r²SCAN+rVV10 predicts that rearranged bare β-Si$_3$N$_4$(0001) after hydrogen adsorption to a coverage of 4.0 nm⁻² (surface area of 1.50 nm² per cell) has a mean Bader charge before modification of surface Si bonded to 1 H of the added atoms of 3.05 e, a mean Bader charge of surface Si bonded to 1 added H, after modification of 3.09 e, a pre-modification average Si–N back-bond distance (bonds that remain unbroken) at surface Si sites that bind 1 added H of 1.696 angstrom and an average backbond length to N after the modification for surface Si bound to 1 of the added H (intact backbonds only) of 1.774 angstrom.
r²SCAN+rVV10 predicts that GaN (10-10) slab with every top Ga bonded to one NH$_2$ and every top N to one H, plus 6.1 adsorbed HCl per nm² (surface area of 0.99 nm² per cell) has a mean Bader charge before modification of surface N bonded to 1 H of the added atoms of -1.31 e and a mean Bader charge of surface N bonded to 1 added H, after modification of -1.30 e.